{"compound": "aqueous [Fe(C6H5N3)(H2O)5]²⁺", "system": "octahedral, quintet, ligand bound by 1 ring N, protonated at ring N; ligand, in any protonation state: benzotriazole", "method": "B3LYP-D4/C-PCM with no outer waters", "bond distance between the iron centre and the N donor in the ligand ring [Å]": 2.147, "shortest Fe–OH2 bond length [Å]": 2.156, "longest Fe–O(H2O) bond [Å]": 2.175}
{"compound": "nickel monoaluminide", "space_group": "Pm-3m", "system": "carbon diffusing interstitially, CH4 and H2 partial pressures of 1 bar each, dilute-solution approximation, compound formation neglected", "method": "PBEsol + harmonic transition-state theory on rescaled r2SCAN geometries and vibrations", "remark": "not checked against measurements", "base-10 logarithm of the permeability in atoms per meter per second at 100 °C": -30.2, "base-10 logarithm of the permeability in atoms per meter per second at 400 °C": -4.4, "base-10 logarithm of the permeability in atoms per meter per second at 800 °C": 7.9}